compound, symmetry, functional, remark, result
AgAsO3, R-3, "r²SCAN, harmonic", -, "min. optical phonon freq. at Γ (DFT-r2SCAN, neg. if imag.) 79 cm⁻¹; r2SCAN maximum zone-center phonon frequency without the nonanalytic correction 725 cm⁻¹; minimum r2SCAN phonon frequency at cell-doubling zone-boundary points (negative if imaginary) 28 cm⁻¹; frequency of the most unstable phonon mode from r2SCAN (negative, or 0 if all modes are stable) 0 cm⁻¹; maximum phonon energy ħω_max (r²SCAN) 739 cm⁻¹; phonon DOS centroid (r2SCAN) 371 cm⁻¹"
Bi24PtSb7S48, "P1, triclinic", r²SCAN+rVV10, the magnetic order is undecided, net magnetic moment μ 0.01 Bohr magnetons per atom
InGaSnTe, "Cc, monoclinic", r²SCAN+rVV10, -, net magnetic moment μ 0.00 Bohr magnetons per atom
MgZn2Te2Se, "Cmc21, orthorhombic", HSE06 hybrid DFT, -, calculated minimum vertical gap between the valence and conduction bands 2.70 eV; calculated band gap with SOC 2.46 eV